Simulation summary

crystal	symmetry	theory	magnetic moment per atom [μB per atom]
YHfRu2	P4/mmm	DFT-r2SCAN	0.00
Bi3Cu4O4S4	I4/mmm	r²SCAN+rVV10	0.00
ordered Sc0.125Al0.875N	Cm	r²SCAN+rVV10	0.00
Ti2W7N10	P4/mmm	DFT-r2SCAN	0.00
Zr15WN16	P-3m1	DFT-r2SCAN	0.05
TeO2	Pbcn	r²SCAN+rVV10	0.00
HfB2O5	P21/c	DFT-HSE06	0.00
RhAsSe	Pna21	r²SCAN+rVV10	0.00